First-principles data

DFT (r2SCAN) run on amorphous InGaZnO4, Ga atom (bonded to 4 O at 1.85 to 1.94 Å), defect-free, quenched sample 1 (remark: such values missed their lab check; a learned potential made the glass) finished: quadrupole coupling C_Q of ⁷¹Ga = 22.8 MHz, field-gradient asymmetry η = 0.51